1. Y$_{4}$ZnAl$_{3}$ [P4/mmm, #123]: PET-OMAD-S (machine-learned potential) V/N 22.4 Å3/atom
2. NbMo11Al4 [Amm2]: r2SCAN cell parameter a 4.967 angstrom, b-axis lattice constant 9.925 angstrom, cell parameter along the c axis 9.928 angstrom
3. Y$_{5}$Ir$_{4}$In [P4/mmm, #123], (110) surface, film thickness 4.7 Å: rev-vdW-DF2 (remark: doubtful: it includes the strain energy of another functional's geometry) E$_{surf}$ 1.28 J m⁻²
4. HfSnS$_{4}$ [P3m1, #156], substitutional La on the Hf site (La$_{\mathrm{Hf}}$) (site 1 of 2), 1/6 substitution: rVV10 (remark: doubtful) calculated widest DOS gap near the Fermi level E$_{F}$ 0.482 eV
5. VSiSb [P4/nmm], (100) surface, 3.5 Å film: MVS electron spin polarization in an energy window around E$_{F}$ 41.22 %, largest atomic spin magnetic moment 1.850 μ_B
6. Sr6PtBi2 [P-62m], neutral Pt-on-Bi antisite, 27-atom cell, from the pure elements: rMS-RPBEl (remark: doubtful: it includes the strain energy of another functional's geometry) energy of formation 0.90 eV
7. Cd$_{3}$ZnS$_{4}$ [R3m, #160], (11-20) surface, film thickness 8.1 Å: BEEF-vdW ionization potential (IP) 6.29 eV
8. TiRhPdCu [Pmmm, #47]: r2SCAN DOS near E$_{F}$ (about ±0.4 eV) 0.374 states/eV per atom
9. L10 AuCu, substitutional Pt on the Au site (Pt$_{\mathrm{Au}}$), 1/16 substitution: sX-LDA DOS near E$_{F}$ (about ±0.4 eV) 0.182 states/eV per atom
10. RhNi$_{3}$Al$_{4}$ [P4/mmm, #123]: BLYP DOS near E$_{F}$ (about ±0.2 eV) 0.360 states/eV per atom
11. MgCd$_{2}$Zn$_{4}$S$_{7}$ [Cm, #8], substitutional As on the S site (As$_{\mathrm{S}}$) (site 6 of 7), 1/14 substitution: rVV10 (remark: doubtful: it includes the strain energy of another functional's geometry) energy of substitution 2.71 eV
12. CsK$_{2}$At$_{3}$ [P-3m1, #164], (10-10) surface, film thickness 18.1 Å: r2SCAN ionization potential (IP) 4.58 eV
13. InBi$_{2}$Se$_{4}$ [R-3m, #166]: HSE06+D3(BJ) DOS near E$_{F}$ (about ±0.2 eV) 0.613 states/eV per atom
14. SrCaHgP$_{2}$ [Cmc2$_{1}$, #36], (010) surface, film thickness 8.3 Å: sX-LDA calculated E$_{g}$^dir 0.728 eV
15. AgBO2 [I-42d], (110) surface, 14.8 Å film: PBEsol E$_{surf}$ 0.43 J m⁻²
16. TaW$_{2}$Mo$_{3}$ [P4/mmm, #123]: HSE03 DOS near E$_{F}$ (about ±0.4 eV) 0.415 states/eV per atom
17. SrCrNiP$_{2}$ [I-4m2, #119], neutral Cr vacancy (V$_{\mathrm{Cr}}$), simulation box of 25 atoms: PBEsol DOS near E$_{F}$ (about ±0.4 eV) 0.514 states/eV per atom, electron spin polarization in an energy window around E$_{F}$ -1.98 %, net μ$_{spin}$ per cell 1.118 μ_B, largest atomic spin magnetic moment 0.297 μ_B
18. Ti$_{2}$Pt$_{3}$Cu$_{3}$ [R32, #155], (10-10) surface, film thickness 4.0 Å: PBEsol E$_{surf}$ 1.93 J m⁻²
19. Pd$_{2}$AuSi$_{4}$ [R-3m, #166], (11-20) surface, film thickness 9.7 Å: rev-vdW-DF2 DOS near E$_{F}$ (about ±0.2 eV) 0.354 states/eV per atom
20. InGa$_{5}$P$_{2}$As$_{4}$ [Cm, #8]: B3PW91 calculated widest DOS gap near the Fermi level E$_{F}$ 1.817 eV, calculated energy gap between occupied and unoccupied states 1.817 eV
21. Cd$_{4}$OF$_{6}$ [P4$_{2}$/nmc, #137], neutral F vacancy (V$_{\mathrm{F}}$) (site 1 of 2), simulation box of 44 atoms: r2SCAN average outward displacement of the defect's nearest neighbors 0.128 angstrom, maximum atomic displacement in the host lattice 0.216 angstrom
22. MnFeSi [P-62m, #189]: PBEsol V/N 11.5 Å3/atom
23. AlNbO$_{4}$ [C2/c, #15], (010) surface, film thickness 5.0 Å: HSE06 ionization potential (IP) 7.85 eV
24. Ga2AlBAs4 [Cm]: PET-OMat-S (machine-learned potential) heat of formation -0.18 eV per atom
25. CrPt6Ga [P4/mmm], Cd substituting for Ga, 1 in 4: PET-OMat-S (machine-learned potential) energy of substitution 0.90 eV
26. Na2Li2SrP2 [R-3m]: SevenNet-l3i5 (machine-learned potential) (remark: without LO-TO splitting) maximum zone-center phonon frequency (no LO-TO splitting) 345 1/cm
27. MgAlB4 [P6/mmm], In substituting for Mg, 1 in 4: MS-B86bl DOS near E$_{F}$ (about ±0.4 eV) 0.101 states/eV per atom
28. GeSe$_{2}$ [I-42d, #122], substitutional Te on the Se site (Te$_{\mathrm{Se}}$), 1/32 substitution: vdW-DF3-opt2 (remark: doubtful: it includes the strain energy of another functional's geometry) energy of substitution 0.47 eV
29. LaRhPF [P4/nmm, #129]: PBEsol DOS near E$_{F}$ (about ±0.2 eV) 0.364 states/eV per atom
30. In2SeS [P1]: HSE06+D3 (remark: doubtful: it relaxed to a cell whose proportions differ from the given one's by over 8%) calculated electronic band gap 2.30 eV
31. Ti$_{3}$AlO [Cmcm, #63], neutral Al vacancy (V$_{\mathrm{Al}}$), simulation box of 30 atoms: HISS (remark: doubtful: the average over energy may be far from the value at the Fermi level itself, and can even change the other way) DOS near E$_{F}$ (about ±0.4 eV) 0.434 states/eV per atom
32. Bi$_{4}$SeTe$_{5}$ [Imm2, #44]: r²SCAN+rVV10 (remark: doubtful: it includes the strain energy of another functional's geometry) heat of formation -0.08 eV per atom